{"formula": "In4Se3S", "sg": "Cm", "case": "sheet, 2 layers", "xc": "MACE-MPA-0+D3(BJ) (machine-learned potential)", "cleaving energy [J m-2]": 0.29}
{"formula": "Pt2SSeTe2", "sg": "P3m1", "case": "atomically thin sheet, 2 layers", "xc": "PBE+D3(BJ)", "cleaving energy [J m-2]": 0.86}
{"formula": "MoWS4", "sg": "C2/m", "case": "sheet, 1 layer", "xc": "PBE+D3(BJ)", "cleaving energy [J m-2]": 0.54}
{"formula": "WMoVS6", "sg": "Cm", "case": "sheet, 2 layers", "xc": "rev-vdW-DF2", "cleaving energy [J m-2]": 0.44}
{"formula": "indium monosulfide", "sg": "P63/mmc", "case": "atomically thin sheet, 2 layers", "xc": "r2SCAN+D3(BJ)", "cleaving energy [J m-2]": 0.27}
{"formula": "2H-WSSe", "case": "atomically thin sheet, 2 layers", "xc": "LDA", "cleaving energy [J m-2]": 0.25}
{"formula": "Sn2GeSe6", "sg": "P-31m", "case": "sheet, 1 layer", "xc": "PET-OMAD-S+D3(BJ) (machine-learned potential)", "cleaving energy [J m-2]": 0.59}
{"formula": "P-copper tungsten sulfide", "case": "atomically thin sheet, 1 layer", "xc": "r2SCAN+D3(BJ)", "cleaving energy [J m-2]": 0.33}